Simulation summary

- Cu₂Pt₃Mo in P4/mmm, no. 123: r²SCAN lattice constant a 2.766 angstrom, lattice constant c 10.99 angstrom, calculated density 15.97 g/cm^3, average nearest-neighbour interatomic distance 2.659 angstrom, minimum interatomic distance 2.617 angstrom
- YHOSe in P21/m, (010) surface, 11.8 Å film: r2SCAN+D3(BJ) surface formation energy 0.85 J/m²
- Pb3S2Se in P21/m, (010) surface, 6.3 Å film: TASK ionisation energy 4.52 eV
- MgHfNiZn in F-43m, Cd substituting for Mg, 1 in 8: r²SCAN lattice constant a 6.313 angstrom, ⟨dNN⟩ (dopant site, 8-fold coordination) 2.767 angstrom, volumetric strain based on volume per atom 0.115 %
- PtS₂ in Pbca, no. 61, atomically thin sheet, 3 monolayers: r2SCAN+rVV10 average nearest-neighbour interatomic distance 2.182 angstrom, thickness d from the bottommost to the topmost atom 9.325 angstrom, average interlayer distance d 4.016 angstrom
- SnPbK₂GeSe₄ in Cm, no. 8: GW (G0W0@PBEsol) calculated band-gap energy 1.31 eV
- Sc₄La₂As₂S in Cm, no. 8: r²SCAN average volume per atom 24.2 A^3/atom
- In₂La₆N in Fm3̄m, no. 225, As_N center, 1/4 substitution: r2SCAN+SOC average DOS within approximately ±0.4 eV of the Fermi level 0.957 states/eV per atom
- Zr3Ge2 in P4/mbm, Hf substituting for Zr (6-fold site), 8.33% Hf: HSE average DOS within approximately ±0.4 eV of the Fermi level 0.588 states/eV per atom
- CdKCs₂F₆ in C2/m, no. 12, neutral Oᵢ center, simulation box of 30 atoms: GGA-PBEsol average DOS within approximately ±0.4 eV of the Fermi level 0.611 states/eV per atom
- WNbS₃Se, Bi_Se center in a sheet, 1/6 substitution: r2SCAN+SOC average DOS within approximately ±0.4 eV of the Fermi level 0.383 states/eV per atom
- BaRhAl6 in P4/mmm, neutral Al-on-Rh antisite, 32-atom cell, from the pure elements: r²SCAN (remark: doubtful) defect formation enthalpy ΔHf 2.17 eV
- Ir₂NbTiY(100) surface in I4̄m2, no. 119, t_film = 4.3 Å: rev-vdW-DF2 vacuum work function 4.07 eV
- TiZrI₅Br in Cm, no. 8: r²SCAN average DOS within approximately ±0.4 eV of the Fermi level 0.326 states/eV per atom, spin polarization P close to the Fermi level 49.20 %
- Ag3NbS4 in P-43m, Zn substituting for Ag, 1 in 12: HSE substitution energy 0.07 eV
- Cd₅ZnSe₃Te₂S in Pm, no. 6: PET-MAD-S 1.6 (machine-learned potential) average volume per atom 29.2 A^3/atom
- V₂CaO₅ in P2₁/m, no. 11, Hf_Ca center, 1/4 substitution: PBEsol+DMFT largest persistent d-electron local moment in the paramagnet 1.435 Bohr magnetons, maximum equal-time d-shell moment 1.871 Bohr magnetons
- KTlCl4 in I41/a, (001) surface, 15.1 Å film: PET-OMat-S (machine-learned potential) surface formation energy 0.06 J/m²
- CrNb₃(110) surface in Fm3̄m, no. 225, t_film = 6.7 Å: SOGGA vacuum work function 4.63 eV
- Li₂TeCl₆ in P3̄1m, no. 162: SevenNet-0+D3(BJ) (machine-learned potential) C44 4.79 GPa, Poisson's ratio (Voigt–Reuss–Hill average) 0.269
- Ti₄C₃Sb in P6₃/mmc, no. 194, P_C center (site 1 of 2), 5.56% P-doped: GGA-PBEsol average DOS within approximately ±0.4 eV of the Fermi level 0.431 states/eV per atom
- VBaS₃, slab model of the (110) surface, approximately 11 Å thick, with O on the outermost S sites: SOGGA vacuum work function 3.08 eV
- Fe₄Mo(110) surface in I4/m, no. 87, t_film = 18.0 Å: MS-B86bl (remark: doubtful) vacuum work function 3.84 eV
- VAu3 in P4/nmm, (100) surface, 6.2 Å film: r²SCAN surface formation energy 1.21 J/m²
- BaSbSe₂F in P2₁/c, no. 14, atomically thin sheet, 2 monolayers: HSE06+D3 ionisation energy 6.07 eV
- La₃GeN(100) surface in P4/mbm, no. 127, t_film = 3.5 Å: GGA-PBEsol calculated band-gap energy 0.00 eV
- In₆Pt₄Ba(001) surface in I4̄2m, no. 121, t_film = 5.0 Å: r²SCAN average DOS within approximately ±0.2 eV of the Fermi level 0.603 states/eV per atom
- Ga₄Cu₂NiSr(101̄0) surface in R3̄m, no. 166, t_film = 4.7 Å: HSE03 calculated band-gap energy 0.00 eV
- ZnNaRbS₂ in C2/c, no. 15, Ag_Zn center, 1/6 substitution: TM (remark: doubtful: it includes the strain energy of another functional's geometry) substitution energy 2.25 eV
- In₈Ag₃Au(111) surface in Pm3̄m, no. 221, t_film = 11.4 Å: GGA-PBEsol (remark: doubtful) vacuum work function 4.10 eV
- Ti8CoRhAl6 in P1: GGA-PBEsol average nearest-neighbor distance around Rh (CN = 12) 2.756 angstrom
- matlockite-type BaFCl in P4/nmm, no. 129, neutral Baᵢ center, simulation box of 24 atoms: r²SCAN net spin magnetization integrated over the cell 2 Bohr magnetons, maximum site-projected spin moment 0.205 Bohr magnetons